Simulation summary

1. amorphous Al2O3 with 7.2 OH groups/nm², surface O atom (bonded to 3 Al; 3.8 Å below the adsorbate-free surface's top heavy atom) beside reacted InMe3 (split into C2H6In (on O) and CH3 (on Al)), 0.90 nm⁻² coverage: PBEsol ΔSCF on r²SCAN+rVV10 geometries (remark: its lab check passed, but had no case like this; one small patch, and a learned potential made the glass; the surface is metastable, as it has a lower form; other products may be lower) core-level O 1s binding energy (from the vacuum level of the adsorbate-free surface, calibrated to one measured line) 535.81 eV, core-level O 1s binding-energy shift (relative to the substrate's own line) -0.23 eV